{"formula": "alpha-cristobalite SiO2 (101) surface carrying 4.9 × 10¹⁴ single silanols/cm²", "case": "band of the O-H stretch of hydrogen-bonded OH bonded to Si (the higher in wavenumber of 2 such; one mode per cell) at the reacting site before the step Ta-O-H* + HfCl4 → Ta-O-HfCl3* + HCl (earlier: TaCl5 binds at O-H and loses Cl as HCl, then H2O replaces the grafted group's Cl with OH, releasing HCl (four times)), simulation cell of 1.6 nm²", "xc": "rev-vdW-DF2", "remark": "such values missed their lab check in r2SCAN+rVV10", "vibrational frequency in the harmonic approximation [cm^-1]": 3457}
{"formula": "bare Ru(0001)", "case": "band of the rock of CH3 bonded to Ga (the higher in wavenumber of 2 such; one mode per cell) at the reacting site after the step GaMe3 → GaMe2* + Me*, 1.0 nm² cell", "xc": "r2SCAN+rVV10", "remark": "such values missed their lab check in r2SCAN+rVV10; the product may have lower forms", "vibrational frequency in the harmonic approximation [cm^-1]": 781, "harmonic frequency with H replaced by D [cm^-1]": 599}
{"formula": "Si(001)-(2×1):H surface", "case": "band of the bend of SiH bonded to two Si and Sn (the higher in wavenumber of 2 such; one mode per cell) at the reacting site after the step H* + H* → H2(g) (at neighbouring atoms of two dimers in one row (Si-H and Sn-H)), simulation cell of 2.4 nm²", "xc": "PBEsol", "remark": "the product may have lower forms", "vibrational frequency in the harmonic approximation [cm^-1]": 591}
{"formula": "α-quartz GeO2", "sg": "P3121", "case": "Hf on Ge's site next to P on Ge's site, charge +1, C1 symmetry, local vibrational mode: the 3rd highest of 9, mainly a stretch of O-P", "xc": "RPBE at r2SCAN's lattice", "remark": "its lab check passed, but had no case like this", "vibrational frequency in the harmonic approximation [cm^-1]": 1007}
{"formula": "hydrogen-terminated germanium (111) with one hydrogen atom on every surface atom", "case": "band of the torsion of CH3 bonded to N (mixed with the skeletal bend at Hf bonded to Ge and three N; Hf-N stretch of N bonded to two C and Hf; 5 modes per cell) at the reacting site after the step Ge-H* + Hf(NMe2)4 → Ge-Hf(NMe2)3* + HNMe2, simulation cell of 1.2 nm²", "xc": "r2SCAN+rVV10", "remark": "the product may have lower forms", "harmonic freq. (intensity-weighted avg.) [cm^-1]": 338, "harmonic frequency with H replaced by D [cm^-1]": 259}
{"formula": "3C-SiC", "case": "native Si interstitial, 3C polytype, charge 0, C2v symmetry, local vibrational mode: the 3rd highest of 4, mostly of atoms other than the defect's Si, in a phonon gap", "xc": "RPBE at r2SCAN's lattice", "remark": "its lab check passed, but had no case like this", "vibrational frequency in the harmonic approximation [cm^-1]": 685}
{"formula": "hydroxylated (001) surface of monoclinic ZrO2 with 7.5 bridging OH groups per nm²", "case": "band of the rock of CH3 bonded to Si (mixed with the antisymmetric Si-C stretch of CH3 bonded to Si; bend of OH bonded to two Zr; the 3rd highest in wavenumber of 3 such; 2 modes per cell) at the reacting site after the step O-H* + SiMe3(NMe2) → O-SiMe3* + HNMe2, simulation cell of 1.1 nm²", "xc": "r2SCAN+rVV10", "remark": "such values missed their lab check in r2SCAN+rVV10; the product may have lower forms", "harmonic freq. (intensity-weighted avg.) [cm^-1]": 680, "harmonic frequency with H replaced by D [cm^-1]": 531}
{"formula": "saturated GaAs(110) with one Ga–OH bond per topmost Ga and one As–H bond per topmost As", "case": "band of the rock of CH3 bonded to Si (the 3rd highest in wavenumber of 3 such; one mode per cell) at the reacting site after the step O-H* + SiMe3(NMe2) → O-SiMe3* + HNMe2, simulation cell of 1.4 nm²", "xc": "PBEsol", "remark": "the product may have lower forms", "vibrational frequency in the harmonic approximation [cm^-1]": 645}
{"formula": "monoclinic HfO2", "case": "pair made of Hf-site Si and Hf-site Si, charge +1, C1 symmetry, local vibrational mode: the highest of 2, mainly a stretch of O-Si", "xc": "HSE06 at r2SCAN's lattice", "remark": "its lab check passed, but had no case like this", "harmonic wavenumber for a supercell of 96 lattice sites with single-k-point sampling [cm^-1]": 944}
{"formula": "hydroxylated α-Al2O3(0001) surface with 15.3 bridging OH groups per nm²", "case": "band of the C-C stretch of CH3 bonded to C (mixed with the rock of CH3 bonded to C; one mode per cell) at the reacting site after the step O-H* + Ru(EtCp)2 → O-Ru(EtCp)* + EtCpH, simulation cell of 1.4 nm²", "xc": "rev-vdW-DF2", "remark": "such values missed their lab check in r2SCAN+rVV10; the product may have lower forms", "vibrational frequency in the harmonic approximation [cm^-1]": 959}
{"formula": "Cu2O", "sg": "Pn-3m", "case": "pair made of the H interstitial and Cu-site Zn, charge 0, C1 but nearly Cs symmetry, local vibrational mode: the highest of 3, mainly a stretch of Zn-H", "xc": "PBEsol at r2SCAN's lattice", "remark": "the structure may be metastable in r2SCAN", "vibrational frequency in the harmonic approximation [cm^-1]": 1437}
{"formula": "AlN(10-10), with one NH2 on each top Al and one H on each top N", "case": "band of the wag of NH2 bonded to Al (mixed with the bend of NH bonded to Al and Mo; the lower in wavenumber of 2 such; one mode per cell) at the reacting site after the step N-H* + MoO2Cl2 → N-MoO2Cl* + HCl, 0.9 nm² cell", "xc": "rev-vdW-DF2", "remark": "the product may have lower forms; less sure, as it couples to atoms that were held", "vibrational frequency in the harmonic approximation [cm^-1]": 580}
{"formula": "Si0.5Ge0.5(100), dimers OH-terminated on Si and H-terminated on Ge, alternating sides along the row", "case": "band of the O-H stretch of OH bonded to Si (3 modes per cell) at the reacting site before the step O-H* + HfCl4 → O-HfCl3* + HCl, simulation cell of 1.2 nm²", "xc": "r2SCAN+rVV10", "remark": "one random arrangement of the alloy", "harmonic freq. (intensity-weighted avg.) [cm^-1]": 3800, "Morse-estimated fundamental ν_01 [cm^-1]": 3611, "harmonic frequency with H replaced by D [cm^-1]": 2767}
{"formula": "wurtzite GaN", "sg": "P63mc", "case": "Na on Ga's site, charge +1, C3v symmetry, local vibrational mode: the highest of 3, 2-fold degenerate, in a phonon gap", "xc": "HSE06 at r2SCAN's lattice", "remark": "its lab check passed, but had no case like this; the ground state's spin is unsure", "vibrational frequency in the harmonic approximation [cm^-1]": 471}
{"formula": "bare Mo(110)", "case": "band of the rock of CH3 bonded to three Mo (mixed with the torsion of CH3 bonded to three Mo; the lower in wavenumber of 2 such; one mode per cell) at the reacting site after the step AlMe3 → AlMe2* + Me*, 1.1 nm² cell", "xc": "PBEsol", "remark": "such values missed their lab check in r2SCAN+rVV10; the product may have lower forms", "vibrational frequency in the harmonic approximation [cm^-1]": 469}
{"formula": "amorphous InGaZnO4 with 6.9 OH/nm²", "case": "band of the bend of OH bonded to Ga (the lower in wavenumber of 2 such; one mode per cell) at the reacting site before the step O-HfCl3* + H2O → O-HfCl2(OH)* + HCl (earlier: HfCl4 binds at O-H and loses Cl as HCl), simulation cell of 1.2 nm²", "xc": "r2SCAN+rVV10", "remark": "such values missed their lab check in r2SCAN+rVV10; one small patch, and a learned potential made the glass; other bonds also changed, which the equation doesn't show", "vibrational frequency in the harmonic approximation [cm^-1]": 841, "harmonic frequency with H replaced by D [cm^-1]": 607}
{"formula": "pristine W(110) slab", "case": "band of the W-O stretch of O bonded to Mo and W (mixed with the Mo-O stretch of O bonded to Mo and W; one mode per cell) at the reacting site after the step MoO2Cl2 → MoO2Cl* + Cl*, simulation cell of 1.1 nm²", "xc": "rev-vdW-DF2", "remark": "such values missed their lab check in r2SCAN+rVV10; the product may have lower forms", "vibrational frequency in the harmonic approximation [cm^-1]": 465}
{"formula": "a-Si3N4 with NH2 and NH surface densities of 4.3 and 4.3 nm⁻²", "case": "band of the rock of NH2 bonded to Si (4 modes per cell) at the reacting site after the step N-H* + SiMe3(NMe2) → N-SiMe3* + HNMe2, simulation cell of 1.2 nm²", "xc": "PBEsol", "remark": "such values missed their lab check in r2SCAN+rVV10; one small patch, and a learned potential made the glass; the product may have lower forms", "harmonic freq. (intensity-weighted avg.) [cm^-1]": 909}
{"formula": "CuAu-I ordered In0.5Ga0.5As", "case": "pair made of the H interstitial and As-site S, In and Ga in alternate (001) planes (the real alloy is mostly random), charge 0, Cs symmetry, local vibrational mode: the 3rd highest of 5, a bend or wag of H across its bond to Ga", "xc": "HSE06 at r2SCAN's lattice", "harmonic wavenumber for a supercell of 64 lattice sites with single-k-point sampling [cm^-1]": 698}
{"formula": "zinc-blende ZnS(110), with one H2S for each top Zn, a third of them split into SH and H", "case": "band of the S-H stretch of weakly hydrogen-bonded SH bonded to three Zn (one mode per cell) at the reacting site before the step S-H* + HfCl4 → S-HfCl3* + HCl, 1.2 nm² cell", "xc": "rev-vdW-DF2", "vibrational frequency in the harmonic approximation [cm^-1]": 2442}
{"formula": "bixbyite In2O3", "case": "pair made of In-site Zn and O-site N, charge +4, C1 symmetry, local vibrational mode: the 3rd highest of 4 found about its light atoms", "xc": "RPBE at r2SCAN's lattice", "remark": "its lab check passed, but had no case like this; the defect has a further local mode, which wasn't calculated", "vibrational frequency in the harmonic approximation [cm^-1]": 772}
{"formula": "cubic AlAs", "case": "pair made of As-site Te and As-site C, charge 0, Cs symmetry, local vibrational mode: the highest of 13 found about its light atoms, mainly a stretch of Al-C", "xc": "PBEsol at r2SCAN's lattice", "remark": "further local modes may be missing", "harmonic wavenumber for a supercell of 64 lattice sites with single-k-point sampling [cm^-1]": 634}
{"formula": "pristine Ir(111) slab", "case": "band of the bend of IrH bonded to 9 Ir (the higher in wavenumber of 2 such; one mode per cell) at the reacting site before the step Br* + H* → HBr (earlier: HBr dissociates at a bond to H), simulation cell of 1.0 nm²", "xc": "r2SCAN+rVV10", "remark": "such values missed their lab check in r2SCAN+rVV10", "vibrational frequency in the harmonic approximation [cm^-1]": 463, "harmonic frequency with H replaced by D [cm^-1]": 328}
{"formula": "cubic Y2O3", "case": "pair made of O-site N and Y-site Ge, charge +3, C1 symmetry, local vibrational mode: the highest of 2, mainly a stretch of O-N", "xc": "PBEsol at r2SCAN's lattice", "remark": "its lab check passed, but had no case like this", "vibrational frequency in the harmonic approximation [cm^-1]": 1091}
{"formula": "hydroxyl-terminated hexagonal La2O3(0001) with a surface OH density of 10.0 nm⁻²", "case": "band of the O-H stretch of weakly hydrogen-bonded OH bonded to three La (the lower in wavenumber of 2 such; one mode per cell) at the reacting site after the step O-HfCl3* + H2O → O-HfCl2(OH)* + HCl (earlier: HfCl4 binds at O-H and loses Cl as HCl), simulation cell of 1.2 nm²", "xc": "rev-vdW-DF2", "remark": "such values missed their lab check in r2SCAN+rVV10; one of several forms of this termination; the product may have lower forms", "vibrational frequency in the harmonic approximation [cm^-1]": 3508}
{"formula": "periclase (MgO)", "case": "pair made of Mg-site Sc and Mg-site B, charge +1, Cs symmetry, local vibrational mode: the 3rd highest of 3", "xc": "PBEsol at r2SCAN's lattice", "remark": "its lab check passed, but had no case like this", "vibrational frequency in the harmonic approximation [cm^-1]": 786}
{"formula": "C", "sg": "Fd-3m", "case": "interstitial C next to interstitial C, charge -1, C1 symmetry, local vibrational mode: the highest of 9 found about its light atoms, mainly a stretch of C-C", "xc": "HSE06 at r2SCAN's lattice", "vibrational frequency in the harmonic approximation [cm^-1]": 2025}